Calculations on Ni3S2 (space group R32) (r2SCAN structure) with r²SCAN + Boltzmann transport with a constant relaxation time (remark: this method missed its lab check on Hall coefficients for a constant mean free path) yield a 295 K ordinary Hall coeff. (low field, B along a, − for electrons, + for holes) of -0.824 ×10⁻¹⁰ m³/C, a low-field ordinary RH (295 K, H ∥ c) of -1.39 ×10⁻¹⁰ m³/C and an ordinary RH at 295 K (low-field limit, directional average, negative if electron-like) of -1.01 ×10⁻¹⁰ m³/C.
With scalar-relativistic r²SCAN, we obtain for the Si + Pd system (two neutral atoms in free space) (most stable electronic state found) an energy separation of the two lowest-lying electronic configurations found at an internuclear distance of 1.4 Å of 0.08 eV, an energy separation of the two lowest-lying electronic configurations found at an internuclear distance of 1.5 Å of 0.26 eV, an energy separation of the two lowest-lying electronic configurations found at an internuclear distance of 1.6 Å of 0.37 eV, an energy separation of the two lowest-lying electronic configurations found at an internuclear distance of 1.8 Å of 0.45 eV and an energy separation of the two lowest-lying electronic configurations found at an internuclear distance of 2 Å of 0.40 eV.
With scalar-relativistic ωB97M-V, we obtain for the N + Rh system (two neutral atoms in free space) (lowest potential curve found, separated-atom asymptote set to zero) (remark: not checked against measurements) an interaction energy at a separation of 1 Å of 28.85 eV, an interaction energy at a separation of 1.1 Å of 13.92 eV, an interaction energy at a separation of 1.2 Å of 5.431 eV, an interaction energy at a separation of 1.3 Å of 0.734 eV, an interaction energy at a separation of 1.4 Å of -1.721 eV and an interaction energy at a separation of 1.5 Å of -2.971 eV.
Calculations on the etch step (*O)3Si(CH3) + O(g) → (*O)3Si(CH2•) + OH(g) (O• taking H) on OH-terminated α-cristobalite SiO2(101) (4.9 single silanols/nm²) (lateral cell area of 1.63 nm²) with r²SCAN+rVV10 (remark: not checked against measurements) yield an E_ads of the reactant prior to reaction (more negative = stronger binding) of -0.27 eV, an energy of the separated products relative to the separated reactants of -0.15 eV, an energy of reaction from the isolated reactants to the adsorbed products, without desorption of -0.69 eV and a product desorption energy of 0.53 eV.